Computed values

Q: What does DFT (r2SCAN) give for ilmenite TiSnO$_{3}$?
A: The energy of formation is -2.55 eV per atom.

Task: estimate the r²SCAN+U result for monoclinic KFeO$_{2}$ (potassium iron oxide) in C2/c, monoclinic.
Answer: net moment 0.00 μB per atom

Q: What does DFT (r2SCAN) give for P4S5I2 in P1?
A: The computed least direct gap is 1.95 eV.

Task: estimate the DFT (r2SCAN) result for tetragonal intermetallic MnCoNi$_{2}$ in P4/mmm, tetragonal.
Answer: density 8.41 g/cm³, cohesive energy 4.44 eV/atom and states at Fermi level 0.499 per eV per atom

Q: What does DFT (r2SCAN) give for cubic Cs$_{4}$CaCr$_{3}$Br$_{12}$ (cesium calcium chromium bromide) in Im-3, cubic?
A: The largest atomic moment is 3.59 μB, the magnetisation is 0.22 T and the lead of parallel spins over the best other order is 71 meV per magnetic atom.

Task: estimate the r²SCAN+U result for MnSn2F6 in Pnnm (remark: the magnetic order is undecided).
Answer: largest atomic moment 4.25 μB, magnetisation 0.00 T and lead of parallel spins over the best other order 0.0 meV per magnetic atom

Q: What does DFT (PBE) give for tetragonal BaRuPF in P4/nmm, tetragonal?
A: The net moment is 0.00 μB per atom.

Q: What does DFT (r2SCAN) give for orthorhombic intermetallic Mn$_{3}$Bi$_{2}$ in Ibam, orthorhombic?
A: The density is 8.35 g/cm³, the energy above competing phases is 74 meV/atom, the cohesive energy is 2.81 eV/atom and the states at Fermi level is 0.24 per eV per atom.

Task: estimate the hybrid DFT (HSE06) result for Mg3TeSeS in Cc.
Answer: computed least direct gap 3.60 eV

Q: What does DFT (r2SCAN) give for monoclinic Li$_{3}$InCl$_{6}$ (lithium indium chloride) in C2, monoclinic?
A: The volume is 22.0 Å³ per atom.

Q: What does DFT (r2SCAN) give for tetragonal intermetallic SrCu$_{9}$Sn$_{4}$ in I4/mcm, tetragonal?
A: The net moment is 0.00 μB per atom.

Task: estimate the a study of an altermagnet's splitting in HSE06 (with r²SCAN+rVV10's k-mesh correction) result for monoclinic Rb$_{3}$TaMn$_{2}$As$_{4}$ (rubidium tantalum manganese arsenide) in Cm, monoclinic.
Answer: mean altermagnetic splitting in HSE06 0.383 eV